hybrid DFT (HSE06) predicts that LiZrCoPb (P4/nmm) (remark: doubtful: it includes the strain energy of another functional's geometry) has a relative energy E_rel (reference: F-43m ordering) of 177.6 meV/atom. hybrid DFT (HSE06) gives BaSrCaFeO6 (P4/nmm) (remark: doubtful: it includes the strain energy of another functional's geometry) a relative energy E_rel (reference: F-43m ordering) of -7.751 meV/atom. hybrid DFT (HSE06) predicts that AuSnSb (P4222) (remark: doubtful: it includes the strain energy of another functional's geometry) has a relative energy E_rel (reference: F-43m ordering) of 21.38 meV/atom. MACE-MPA-0 (machine-learned potential) predicts that ordered Sn0.5Si0.5O2 (R3m) (remark: doubtful: the cells may differ in a second way, such as a distortion that only some of them made, so their differences needn't come from the stated change) has a relative energy E_rel (reference: F-43m ordering) of -53.12 meV/atom.